First-principles data

Formula, Space group, Case, Theory, Result, lab value
MgOsO3, R-3, -, DFT-HSE06, calculated VBM–CBM gap 0.00 eV, -
In5AlN6, P31m, -, GFN1-xTB (tight binding), atomic volume 16.5 Å³/atom, -
6H-zinc sulfide, -, P63mc (form 2) before relaxation, HSE06@PBE, calculated VBM–CBM gap 3.17 eV, band gap 3.84 eV (6H)
TaWVP3, Cm, -, DFT-r2SCAN, ΔE_f -0.76 eV atom⁻¹, -
Si2CO6, C222, -, DFT-PBE, ΔE_f -1.99 eV atom⁻¹, -
Hf2ZrS4Se2, -, "sheet, +3.2% uniaxial strain along a shortest lattice vector", DFT-r2SCAN, electron affinity χ 5.02 eV, -
ordered GeS0.5Se0.5, R-3m, under an applied pressure of 4 GPa, DFT-PBE, cell parameter a 3.843 angstrom; c 18.80 angstrom; ρ_calc 5.308 g/cc; average nearest-neighbour interatomic distance 2.697 angstrom; shortest center-to-vertex distance in the Se coordination polyhedron 2.757 angstrom; longest center-to-vertex distance in the Se coordination polyhedron 2.757 angstrom, -
δ-HAlO2, Pmn21, -, DFT-PBE, calculated minimum direct band gap 5.645 eV, -